Simulation summary

Task: estimate the HSE06 (partly with r²SCAN force constants) + T-matrix result for the Fe_Si defect in 4H-silicon carbide (hexagonal Si position in the 4H lattice, charge q = -1, 5 unpaired e⁻) (remark: not checked against measurements; the defect's scattering is probably a little low; a weak resonance can come from the cell's size; leaves out scattering by the defect's spin or reorientation).
Answer: resonant phonon-scattering frequency 6.2 THz